Calculated properties

r²SCAN predicts that BaLa2O4 [Cmcm, No. 63] has a volume per atom of 18.4 Å3/atom. r2SCAN+U gives NiO2 (nickel dioxide) [Fd-3m, No. 227] a magnetization M of 0.00 Bohr magnetons per atom.